## gas-phase protolysis MoHCp2I + HI → MoCp2I2 + H2
ωB97X-D3(BJ) results
length of the reacting Mo–H bond in the first reactant: 1.65 Å
MBO of the reacting Mo–H bond in reactant 1: 0.83
Hirshfeld charge of Mo in the first reactant: 0.39 e
internuclear distance of the reacting H–I bond in the second reactant: 1.61 Å
H–I Mayer bond order in the second reactant (reacting bond): 0.99

## gas-phase reaction MoH2Cp2 + SiCl(OSiH3)3 → MoHCp2Cl + SiH(OSiH3)3, second reactant: a molecular model of a chloride; surface modeled: silica
ωB97X-D3(BJ) results
length of the reacting Mo–H bond in the first reactant: 1.67 Å
MBO of the reacting Mo–H bond in reactant 1: 0.84
Hirshfeld charge of Mo in the first reactant: 0.35 e
internuclear distance of the reacting Si–Cl bond in the second reactant: 2.06 Å
Si–Cl Mayer bond order in the second reactant (reacting bond): 1.12
Hirshfeld charge q(Si) at the reaction centre of the second reactant: 0.57 e

## gas-phase ligand exchange Mo((CH3)3CN)2(N(CH3)2)2 + BH3 → MoH((CH3)3CN)2(N(CH3)2) + BH2N(CH3)2
ωB97X-D3(BJ) results
distance between the newly bonded Mo and H atoms in the first product: 1.72 Å
MBO of the newly formed Mo–H bond in product 1: 0.90
Hirshfeld stockholder charge on the first product's molybdenum atom: 0.65 e
r(B–N) for the bond formed in the second product: 1.39 Å
Mayer bond order (MBO) of the newly formed B–N bond in the second product: 1.45
q(B) (Hirshfeld, second product): 0.10 e

## reactant complex of the gas-phase reaction MoH2Cp2 + SiF(OH)(OSiH3)2 → MoH(OSiF(OSiH3)2)Cp2 + H2, singlet; second reactant: a molecular model of a silanol beside a fluoride; surface modeled: silica
ωB97X-D3(BJ) results
scissile Mo–H bond distance: 1.67 Å
Mayer bond order (MBO) of the Mo–H bond cleaved during the reaction: 0.80
scissile H–O bond distance: 0.98 Å
Mayer bond order (MBO) of the H–O bond cleaved during the reaction: 0.87
distance between the Mo and O atoms that become bonded in the reaction: 3.60 Å
Mo–O Mayer BO (bond made in the reaction): 0.00